Simulation summary

Q: What does DFT-PBE give for the (001) surface of Ru2Al3 [I4/mmm] (7.2 Å film)?
A: The work function is 3.38 eV.

Q: What does DFT-PBEsol give for TiAu2(001) [No. 139] (slab thickness = 4.2 Å)?
A: The work function is 5.11 eV.

Q: What does DFT-PBEsol give for PtAl(110) [No. 123] (slab thickness = 9.0 Å)?
A: The work function is 4.87 eV.

Q: What does DFT-PBEsol give for a (100)-oriented film of ordered PtGe0.5Si0.5 (around 7 Å in thickness, indices relative to the ordered structure's axes, outermost Ge exchanged for Pb)?
A: The work function is 4.42 eV.